According to r²SCAN+rVV10, B on S's site in 1T-HfS2 (P-3m1) has a d_min(B–S), q = +5 of 1.83 Å, a B off-site displacement, q = +5 of 2.91 Å, a d_min(B–S), q = +3 of 1.94 Å, a B off-site displacement, q = +3 of 2.32 Å, a d_min(B–S), q = +1 of 1.92 Å and a B off-site displacement, q = +1 of 1.98 Å.

At the r2SCAN meta-GGA level, a boron interstitial (B(i)) in S3SeZn4 (P-43m) (ordered alloy) shows a d_min(B–S), q = +3 of 1.84 Å, a d_min(B–S), q = +1 of 1.66 Å, a d_min(B–S), q = 0 of 1.73 Å and a d_min(B–S), q = -1 of 1.80 Å.

At the DD-RSH-CAM level, a boron-on-antimony substitution (B(Sb)) in stibnite S3Sb2 (Wyckoff 4c, CN = 6 (S), d_avg = 2.84 Å) shows a d_min(B–S), q = 0 of 1.83 Å, a B off-site displacement, q = 0 of 1.14 Å, a d_min(B–S), q = -2 of 1.78 Å and a B off-site displacement, q = -2 of 1.39 Å.